DFT results

GGA-PBEsol gives a (100)-oriented tetragonal TiVO4 surface (space group I-4m2) (d_slab = 5.6 Å) a work function of 4.7 eV.

GGA-PBEsol gives a (100)-oriented monoclinic Ag2CuSn surface (space group P2_1/m) (d_slab = 4.9 Å) a work function of 4.5 eV.

r2SCAN meta-GGA predicts that a (010)-oriented orthorhombic PtNiSi2 surface (space group Pmn2_1) (d_slab = 5.4 Å) has a work function of 5.2 eV.

Experimentally, NiSi2 (Fm-3m) has a work function of 5.03 eV. DFT-LDA predicts that a (111)-oriented fluorite-type NiSi2 surface (d_slab = 15.6 Å) has a work function of 4.8 eV.

GGA-PBEsol gives a (010)-oriented orthorhombic Fe4Ni surface (space group Fmmm) (d_slab = 6.0 Å) a work function of 4.6 eV.

RPBE gives a (110)-oriented tetragonal ordered Zr0.5Ti0.5S surface (space group P4mm) (d_slab = 9.8 Å) a work function of 3.1 eV.

DFT-LDA gives the (110) surface of NbO (space group Pm-3m) (9.9 Å film) a work function of 2.9 eV.

GGA-PBEsol predicts that a (11-20)-oriented AlB2-type CaGa2 surface (d_slab = 8.6 Å) has a work function of 4.0 eV.